Computed values

r2SCAN-D4/SMD//B3LYP-D4 predicts that the aqueous cleavage of the Si-Cl bond of Si(SiH3)3-Cl (a cluster model of silicon after a halogen's etch) by HO2⁻ (keeping its O-O bond) (plus 3 explicit H2O, etchant conc. 1 M, proceeding associatively) (remark: this method missed its lab check; no saddle was found, so a constrained structure stands in for it; in ωB97M-V/SMD it lies below a neighboring minimum, so is no barrier from that side) has a Gibbs energy of activation Δ‡G for TS1 measured from the isolated reactants (formation of the Si-O bond, 25 °C) of 26.1 kJ/mol.